Calculated properties

Within HSE06 on r2SCAN geometries, an O atom (neighbours Ga at 1.80 Å (which has 4 O), Zn at 1.89 Å (4 O), Zn at 1.95 Å (3 O); 2.41 Å from the defect) at an O vacancy holding one H (charge +1; as H on metal; the missing O was bonded to 1 In, 1 Ga and 1 Zn; nearest metals Ga at 2.1 Å, Zn at 2.1 Å, In at 2.7 Å, Ga at 2.7 Å and Zn at 3.1 Å) in amorphous In-Ga-Zn-O (In:Ga:Zn = 1:4:1) (remark: such values missed their lab check; a learned potential made the glass; the sign means little, as η is near 1) is found to have a quadrupole coupling C_Q of ¹⁷O of 4.25 MHz and a field-gradient asymmetry η of 0.93.

Within LAK on r2SCAN geometries, an O atom (bonded to 2 In and 1 Zn; 2.61 Å from the defect) at an O vacancy holding two H (charge 0; as two H on metals; the missing O was bonded to 3 In; nearest metals In at 2.1 Å, In at 2.2 Å, In at 2.2 Å, In at 3.0 Å and In at 3.4 Å) in amorphous In-Ga-Zn oxide (In:Ga:Zn = 4:1:1) (remark: such values missed their lab check; a learned potential made the glass) is found to have a quadrupole coupling C_Q of ¹⁷O of 6.06 MHz.